Computed values

formula & case & method & remark & result \\
\hline
fluorinated m-HfO2(-111) (18.3 F/nm²) & one impact of a neutral 50 eV Kr atom, incident along the normal, on a line that passes 1.14 Å from F 1.0 Å above the top and 1.30 Å from Hf 0.5 Å below the top, slab at 0 K & r2SCAN molecular dynamics & not checked against measurements; a longer run might end differently; one trajectory, not a mean & number of the slab's original bonds that stay broken between surviving atoms after relaxing 3; number of bonds formed in the slab between the remaining atoms after relaxation 1 \\
β-Si3N4(0001) (6.0 NH2, 6.0 NH per nm²) after NH2 → Cl exchange at 6.0 per nm² & one impact of a neutral 50 eV Ar atom, incident along the normal, aimed at a point 0.1 Å from the highest Si atom, on a line that passes 1.00 Å from Cl 1.7 Å above the top and 0.10 Å from Si 0.1 Å below the top, slab at 0 K & r2SCAN molecular dynamics & not checked against measurements; an atom too slow to escape was removed all the same; one trajectory, not a mean & number of the slab's original bonds that stay broken between surviving atoms after relaxing 0.00 \\